Calculated properties

At the r2SCAN meta-GGA level, the samarium gold tin sulfide Sm<sub>3</sub>AuSnS<sub>7</sub> [P6<sub>3</sub>] shows a largest squared coupling factor of the longitudinal thickness mode of 19.3 %, a piezoelectric charge coefficient d<sub>33</sub> along the direction of its maximum of 56.1 pC/N, a maximum longitudinal piezoelectric stress coefficient of 1.47 C m⁻², a largest transverse piezoelectric stress coefficient e<sub>31</sub>,f of a film clamped in plane of 1.44 C m⁻², a maximum piezoelectric voltage constant g<sub>33</sub> of 237.0 mV m/N and a largest ratio of the squared effective piezoelectric coefficient e<sub>31</sub>,f to the absolute permittivity of 11.1 GPa.